Calculated properties

We ran HSE06 on wurtz-kesterite copper zinc silicon selenide and found that its calculated minimum direct band gap is 2.07 eV and its calculated energy gap including spin-orbit interaction is 1.99 eV. Experimentally, it has a band gap of 2.22 eV (wurtz-kesterite, direct).
When NiZnF6 (R-3, no. 148) is calculated with HSE06, the calculated minimum direct band gap is 3.68 eV.
When ZnGeTeO6 (P312, no. 149) is calculated with HSE06, the calculated minimum direct band gap is 4.11 eV.
We ran HSE06 on LaCuOTe (lanthanum copper oxytelluride) (P4/nmm, no. 129) and found that its calculated minimum direct band gap is 2.29 eV, its calculated energy gap including spin-orbit interaction is 2.06 eV, its D_calc is 6.99 g cm⁻³ and its ΔE vs. competing phases is -20 meV atom⁻¹. In the lab, LaCuOTe (P4/nmm) shows a band gap of 2.3 eV (ZrCuSiAs type, direct) and a band gap of 2.4 eV (indirect).
When TlHP2O7 (P2_1/c, no. 14) is calculated with HSE06, the calculated minimum direct band gap is 4.31 eV and the calculated energy gap including spin-orbit interaction is 4.26 eV.
We ran HSE06 on TiPb3O5 (P2_1, no. 4) and found that its calculated minimum direct band gap is 3.81 eV and its calculated energy gap including spin-orbit interaction is 3.39 eV.
When InP3O9 (indium metaphosphate) (P-1, no. 2) is calculated with HSE06, the calculated minimum direct band gap is 6.80 eV, the D_calc is 2.88 g cm⁻³ and the ΔE vs. competing phases is -84 meV atom⁻¹. When InP3O9 (monoclinic, Cc) is measured, the density is 3.44 g/cm³ (calculated from lattice parameters).
We ran HSE06+D3 on wurtzite-derived Mg2SbN3 and found that its calculated minimum direct band gap is 2.90 eV, its calculated energy gap including spin-orbit interaction is 2.91 eV, its D_calc is 4.52 g cm⁻³ and its ΔE vs. competing phases is 89 meV atom⁻¹.